DFT results

monoclinic MgGaAs (C2, No. 5) by r²SCAN => E$_{form}$ -0.4 eV per atom
triclinic Hg$_2$HfCl$_5$ (P-1, No. 2) by r2SCAN+rVV10 => E$_{form}$ -1.5 eV per atom